Calculations on Zr on Co's site at the basal ⟨a⟩ edge dislocation in Co (P63/mmc) (Burgers vector 1/3⟨11-20⟩, line along ⟨1-100⟩, glide plane (0001), one defect per 8.7 Å of line) with RPBE yield a distance from Zr to its nearest atom (in the bulk) of 2.62 Å, a Löwdin charge of Zr (in the bulk) of -0.28 e and a Hirshfeld moment of Zr (in the bulk) of 0.43 μB.